Computed values

rev-vdW-DF2 run on Co(iPr-amd)2 adsorbed on Co/Si-terminated CoSi(100) precovered with 10.2 H per nm², 1.56 nm² cell, iPr-amd: N,N'-diisopropylacetamidinate (remark: close to its periodic image, so may depend on the cell's size) finished: shortest adsorbate-to-substrate Co–Si bond distance = 2.24 Å, shortest Co-Co bond length at the adsorbate/surface interface = 2.50 Å, shortest adsorbate-to-substrate N–Si bond distance = 1.88 Å, shortest adsorbate-to-substrate N–Co bond distance = 2.00 Å, longest C-C bond length in the adsorbate = 1.54 Å, longest carbon-nitrogen bond length in the adsorbate = 1.51 Å